With r2SCAN meta-GGA, we obtain for Hf6 Ir2 Mn3 Ni1 in Immm an average bond length from Ni to its 8 closest atoms of 2.742 Å.
With r2SCAN meta-GGA, we obtain for Sc2Mn2NiRh3 in Fmmm an average bond length from Ni to its 8 closest atoms of 2.688 Å.